TaMoV₂GeSi (Pm, No. 6) by PET-OMat-S (machine-learned potential) -> formation enthalpy -0.38 eV atom⁻¹
Al₃PAs₂ (I-4m2, No. 119) by PET-OMat-S (machine-learned potential) -> formation enthalpy -0.52 eV atom⁻¹
NbVNi8 (Pmmm) by r2SCAN meta-GGA -> formation enthalpy -0.06 eV atom⁻¹
Ca₂AuO₂I (R-3m, No. 166) by MACE-MPA-0 (machine-learned potential) -> formation enthalpy -2.03 eV atom⁻¹